DFT results

| Compound | Space group | experimental value | Functional | Birefringence | Refractive index |
|---|---|---|---|---|---|
| potassium perbromate | I4_1/a, no. 88 | - | HSE06, of the electrons alone, at long wavelengths | 0.003 | 1.496 |
| Ti2Si2O7 | C2/m, no. 12 | - | HSE06, on the structure from r2SCAN, of the electrons alone, at long wavelengths | 0.074 | 1.843 |
| Ca3MoO6 | R-3, no. 148 | - | HSE06, of the electrons alone, at long wavelengths | 0.042 | 1.925 |
| stannite Cu2CdSiTe4 | I-42m | - | HSE06, of the electrons alone, at long wavelengths | 0.051 | 3.000 |
| tricalcium aluminate | P2_1, no. 4 | Ca3Al2O6 (cubic, Pa-3): refractive index = 1.71 (clinker mineral) | r2SCANh, of the electrons alone, at long wavelengths | 0.023 | 1.694 |
| orthorhombic bismuth metasilicate | Cmc2_1, no. 36 | - | r2SCAN, of the electrons alone, at long wavelengths | 0.143 | 2.146 |
| GaPO4 | C2221 | GaPO4 (quartz type, P3121): refractive index = 1.603 (at 589 nm) | B3LYP, of the electrons alone, at long wavelengths | 0.005 | 1.507 |
| Mg3ZnTe4 | I-42m | - | HSEsol, of the electrons alone, at long wavelengths | 0.001 | 2.355 |
| CsLaO2 | P6_3/mmc, no. 194 | - | r2SCANh, of the electrons alone, at long wavelengths | 0.062 | 1.916 |
| ordered Ga0.5Al0.5Sb | P-4m2, no. 115 | - | HSEsol, of the electrons alone, at long wavelengths | 0.002 | 3.422 |
| Ca2PbO4 | Pbam | - | r2SCAN, of the electrons alone, at long wavelengths | 0.100 | 2.066 |
| Mg3MoO6 | R3, no. 146 | - | r2SCANh, of the electrons alone, at long wavelengths | 0.026 | 2.003 |
| Sr5Ga6O14 | P2_1/c, no. 14 | - | HSE06, of the electrons alone, at long wavelengths | 0.010 | 1.764 |
| β-tellurium trioxide | - | - | HSE06, of the electrons alone, at long wavelengths | 0.071 | 2.033 |
| barium bromate | Fdd2, no. 43 | - | r2SCANh, of the electrons alone, at long wavelengths | 0.054 | 1.642 |
| SrBe3O4 | P-62c | - | r2SCANh, of the electrons alone, at long wavelengths | 0.014 | 1.704 |
| BaCo2(PO4)2·H2O | C2, no. 5 | - | HSE06, on the structure from r2SCAN+U, of the electrons alone, at long wavelengths | 0.023 | 1.688 |
| RaBaDy4O8 | Pmc2_1, no. 26 | - | PBE0, of the electrons alone, at long wavelengths | 0.031 | 1.964 |
| alpha-strontium pyrovanadate | - | - | HSE06, of the electrons alone, at long wavelengths | 0.040 | 1.794 |
| silver aluminate | P6_3/mmc, no. 194 | - | r2SCAN0, of the electrons alone, at long wavelengths | 0.099 | 2.138 |
| Sm3AuO6 | P-1 | - | HSE06, of the electrons alone, at long wavelengths | 0.263 | 2.091 |
| ZnInGaTe4 | I-4, no. 82 | - | r2SCANh, of the electrons alone, at long wavelengths | 0.017 | 2.868 |
| NaAg3O2 | Ibam, no. 72 | - | r2SCAN, of the electrons alone, at long wavelengths | 0.178 | 2.461 |
| cubic cadmium sulphide | F-43m, no. 216 | refractive index = 2.5 (hawleyite, at 589 nm); CdS (P63mc): size of the birefringence = 0.017 (single crystal, at 1400 nm) | r2SCANh, of the electrons alone, at long wavelengths | 0.000 | 2.282 |